PBEsol predicts that Ti2Mo2Rh (#139) has a cell volume per atom of 15.0 Å3/atom.
r2SCAN gives AgAuSnTiTe4 (#5) a cell volume per atom of 33.1 Å3/atom.